Simulation summary

| Formula | Symmetry | System | Functional | Remark | Result |
|---|---|---|---|---|---|
| thermal ALD of Rh on Rh(211) from Rh(MeCp)(chd), then O2 | - | doses: 10 Pa for 2 s then 100 Pa for 10 s, with 5 s purges, chd: 1,3-cyclohexadiene | a mean-field microkinetic model on rev-vdW-DF2 (worse than guessing on published processes) | this model missed its lab check; every site acts as a step edge in the model; the precursor already loosens a ligand as it lands; the model has no sink for the precursor's carbon, so any that stays limits growth; crowding rests on a rough rule; saturation is unsure, as dense layers rebuild the surface; by-products leave only because the model's crowding weakens their binding; self-limited growth, with solid RhO2 favoured | net areal density of Rh atoms added per cycle at 200 °C 2.3 atoms/nm² |
| silicon-doped InSb (F-43m) with a dopant concentration of 4.5×10²⁰ atoms/cm³ (3.12% of the indium replaced) | - | periodic array of neutral dopants, at the undoped r2SCAN+rVV10 lattice, no spin-orbit coupling | LAK on r2SCAN geometries | not checked against measurements | rms electron–impurity matrix element times supercell volume at momentum transfer 0.83 Å⁻¹, 0.74 eV from the band edge 250 eV Å³ |
| InAl3As4 | P-43m | interstitial K, an ordered alloy | DFT-HSE06 | the carriers may be the host's own; a lower state may be missing; a further charge may be stable; this method missed its lab check | only stable charge state q 1 e |
| gas-phase ligand exchange MnCp2 + AlH3 → MnHCp + AlH2Cp | - | - | r2SCAN-D4//ωB97X-D3(BJ) | not checked against measurements; a ground state's spin is unsure | molar reaction enthalpy Δ_rH at T = 298 K 18.7 kJ mol⁻¹ |
| Al2O3/4H-SiC(0001) stack | - | O atom (bonded to 4 Al at 1.77 to 2.14 Å; 2.0 Å from the defect's centre; 2.6 Å into the amorphous Al2O3 from the interface at the C face (000-1) of 4H-SiC) at an O vacancy (charge 0; 2.1 Å into the amorphous Al2O3 from the interface at the C face (000-1) of 4H-SiC) in a stack | DFT-HSE06 | one small model of the interface | O IAO charge (ground state) -0.87 e |
| AlH(CH3)2Cl* + NiCl* → Al(CH3)2Cl* + NiHCl* step on the (100) surface of NiAl with Al termination | - | - | harmonic transition-state theory on optB88-vdW//rev-vdW-DF2 | the same calculation in rev-vdW-DF2 missed its lab check on barriers; further bonds break past the saddle | log10(k_rev/s⁻¹) at 300 °C, per site at unit coverages 5.4 |
| I-adsorbed W(110) (θ = 10.6 I/nm², initially adsorbate-free surface) | - | 0.85 nm² cell | r2SCAN+rVV10 | a rebuilt layer, which a real surface needn't reach | number of broken back bonds per cell 5 |
| substitutional Mo on the Al site near the interface of amorphous Al2O3 on monolayer MoS2 | - | 5.0 Å into the amorphous Al2O3 from interface 1, at a site bonded to 4 O | HSE06+D3(BJ) | one site in one model | total spin magnetisation in charge state +3 0.00 μB; minimum bond length at the Mo atom (Mo–O bond), charge state +3 1.718 Å; Q(Mo) from IAO analysis, charge state +3 2.03 e |